AlBN2 (space group P-4m2), -3.6% biaxial strain in the (001) plane by LDA (VWN) (remark: doubtful) -> hole mass (harmonic mean over directions) 0.857 m_e
calcium tin iodide Ca3SnI8 (space group P3m1, no. 156), (0001) biaxial strain, ε = -1% by rev-vdW-DF2 (remark: doubtful) -> hole mass (harmonic mean over directions) 2.150 m_e
cubic rubidium fluorosilicate by DFT (PBE) (remark: doubtful) -> hole mass (harmonic mean over directions) 8.277 m_e
lead hafnium titanium oxide Pb2HfTiO6 (space group Fm-3m, no. 225), under uniaxial strain of +2.4% in the [110] direction, other dimensions fixed by mBJ (remark: doubtful) -> hole mass (harmonic mean over directions) 0.570 m_e